Computed values

| Compound | Space group | System | Theory | Remark | Fermi-contact hyperfine coupling a for silicon-29 [MHz] | Anisotropic HF interaction constant b for ²⁹Si (defined by A∥ = a + 2b) [MHz] |
|---|---|---|---|---|---|---|
| diamond cubic silicon | Fd-3m | Pt-Sb pair (PtSi–SbSi), charge 0, spin 1/2, about Cs symmetry, nucleus: Si with 4 Si at 2.35 to 2.37 Å, 3.85 Å from the atom with the most spin, mean of 2 alike | HSE06 | the isotropic part lacks core polarization | -38.4 | -4.92 |
| 3C-SiC | F-43m | Mo on Si's site, 3C polytype, charge +1, spin 1/2, about D2d symmetry, nucleus: Si with 4 C at 1.88 to 1.89 Å, 5.34 Å from the atom with the most spin, mean of 8 alike | HSE06 | the isotropic part lacks core polarization | -1.32 | -0.11 |